First-principles data

crystal & case & functional & nuclear quadrupole coupling constant of ¹¹B [MHz] & site spin magnetisation (Voronoi-cell integration) [electrons] \\
\hline
h-BN & Be–vacancy complex (Be$_{\mathrm{B}}$–V$_{\mathrm{N}}$), at the measured lattice, charge -1, spin 1/2, about C2v symmetry, nucleus: B with 3 N at 1.40 to 1.46 Å, 2.59 Å from the atom with the most spin, mean of 2 alike & r2SCAN on HSE06 geometries & 3.71 & 0.020 \\